monoclinic HfO₂, H-C pair (Hᵢ–C_O), on the O site with 4 Hf neighbours at a mean 2.20 Å, net spin 1 μB at charge 0 and 0 μB at charge -1, in a metastable form at charge 0 by r²SCAN (remark: one charge is never the lowest (negative U)) => configuration-coordinate difference ΔQ between the q = 0 and q = -1 equilibrium geometries 2.38 amu^½ Å, largest atom displacement on changing charge state, 0/-1 0.20 Å